First-principles data

indium dibromide (space group Pnna), (001)-oriented surface, 10.3 Å film by HISS -> theoretical E_g (direct) 4.080 eV
SrAuBiSe3 (space group P21/m) by HISS -> theoretical bandgap energy 0.00 eV
Ba3Pt7Sn2 (space group C2/m), neutral barium vacancy (V(Ba)) (20-fold site), 36-atom cell by DFT-r2SCAN -> average nearest-neighbor outward relaxation at the defect site -0.033 Å, largest displacement magnitude among host-lattice atoms 0.395 Å
copper cadmium germanium sulfide (space group I-42m) by DFT (LDA) -> theoretical widest DOS gap near the Fermi level E_F 0.539 eV, theoretical electronic gap between occupied and empty levels 0.539 eV; vs measured: Cu2CdGeS4 (wurtz-stannite, Pmn21): band gap = 2.0 eV (300 K, average or recommended value)